First-principles data

Within HSE06, BaAs (space group P-6m2) (keeping the BaSb lattice) is found to have a computed electronic band gap of 0.52 eV.

Experimentally, Nb (Im-3m) has a band gap of 0 eV (a metal, no gap). Within LDA (VWN), Nb (space group Fddd) is found to have a computed electronic band gap of 0.00 eV.

CoNi₇ (space group Fm-3m) was studied in HSE06, where its D(E) averaged from about 0.2 eV below to about 0.2 eV above EF equals 0.491 states/eV per atom, its spin polarisation of the electronic states near the Fermi level equals -47.83 % and its largest on-site spin moment equals 2.149 μ_B.

Within HSE03, RuPt₂Zn (space group I-4m2) is found to have a cell volume per atom of 14.3 Å3/atom.

W₂IrCo (space group P4/mmm) (keeping the W₂IrRh lattice) was studied in r²SCAN, where its bulk resistivity at room temperature equals 14.0 micro-ohm cm.

Ag₃Sb (space group Pmmn) was studied in MS0, where its D(E) averaged from about 0.2 eV below to about 0.2 eV above EF equals 0.207 states/eV per atom.

Within GFN1-xTB (tight binding), PbGe9 (space group Cm) is found to have a D(E) averaged from about 0.2 eV below to about 0.2 eV above EF of 0.044 states/eV per atom.

Within r2SCAN+D3(BJ)+SOC, CaCd₃Al (space group I4mm) (at a pressure of 2 GPa) is found to have a D(E) averaged from about 0.2 eV below to about 0.2 eV above EF of 0.438 states/eV per atom.

Within HSE06, WMoRhPt (space group Pmmm) is found to have a D(E) averaged from about 0.2 eV below to about 0.2 eV above EF of 0.459 states/eV per atom, a Fermi-surface average of vF of 5.950 10⁵ m/s, a Voigt–Reuss–Hill shear modulus of 181.1 GPa, an isotropic Young's modulus in the Voigt–Reuss–Hill (VRH) scheme of 457.3 GPa, a ν_VRH of 0.263 and an isotropic aggregate VP of 5.865 km s⁻¹.

Within MS2, LaYInZn (space group F-43m) is found to have a cell volume per atom of 26.4 Å3/atom.

Within rSCAN, ordered PbS₀.₂Te₀.₈ (space group C2/m) is found to have a cell volume per atom of 32.9 Å3/atom.

TiOsTe (space group F-43m) was studied in PBEsol, where its cell volume per atom equals 18.9 Å3/atom.

LuTaS₄ (space group C2/c) (+1.5% uniaxial strain parallel to [001]) was studied in PET-MAD-S 1.6 (machine-learned potential), where its strain energy equals 1.892 meV/atom and its longitudinal stress in uniaxial tension (+) or compression (−) equals 1.937 GPa.

Li₂Ca₄PNSe₂ (space group I4/mmm) was studied in vdW-DF, where its enthalpy of formation equals -1.40 eV atom⁻¹.

Within r²SCAN, KCP (space group Cc) is found to have a cell volume per atom of 30.5 Å3/atom.

wolframite-type indium orthovanadate (space group P2/c) (ε_biax = +3% in the (001) plane, all other strains zero) was studied in AM05, where its computed electronic band gap equals 1.61 eV.